First-principles data

According to DFT-HSE06, a Tc dopant on an Al site (Tc_Al) in alpha-Al2O3 (charge 0, spin 1, about C1 symmetry, nucleus: Al with 6 O at 1.85 to 1.98 Å, 3.51 Å from the atom with the most spin) (remark: the isotropic part lacks core polarization) has an isotropic ²⁷Al hyperfine coupling a of 5.56 MHz and an axial ²⁷Al hyperfine coupling b (A∥ = a + 2b) of 0.76 MHz.

According to PBEsol on HSE06 geometries, Hf on Al's site next to Si on Al's site in wurtzite AlN (space group P63mc) (charge -1, spin 1/2, about Cs symmetry, nucleus: Al with 4 N at 1.86 to 1.89 Å, 3.36 Å from the atom with the most spin, mean of 2 alike) (remark: the isotropic part lacks core polarization) has an isotropic ²⁷Al hyperfine coupling a of 26.8 MHz and an axial ²⁷Al hyperfine coupling b (A∥ = a + 2b) of 1.36 MHz.